First-principles data

formula, space group, theory, energy of formation [eV per atom]
Cu4AgCo2Ru, R-3m, DFT-PBEsol, 0.35